At the r2SCAN level, the F-vacancy pair (F(O)–V(N)) in sinoite (disilicon dinitride oxide) (charge -1, C1 symmetry, atom: the defect's F, with 1 Si as neighbours) shows an on-site force constant along the stiffest axis (all other atoms fixed) of 21.8 eV/Å², an on-site force constant along the intermediate principal axis (all other atoms fixed) of 6.08 eV/Å² and an on-site force constant along the softest direction (all other atoms fixed) of 2.62 eV/Å².
At the r2SCAN level, the P-Se pair (P(In)–Se(P)) in indium phosphide (charge +1, C3v symmetry, atom: the defect's P, with 3 P as neighbours) shows an on-site force constant along the stiffest axis (all other atoms fixed) of 9.99 eV/Å², an on-site force constant along the intermediate principal axis (all other atoms fixed) of 9.99 eV/Å² and an on-site force constant along the softest direction (all other atoms fixed) of 7.56 eV/Å².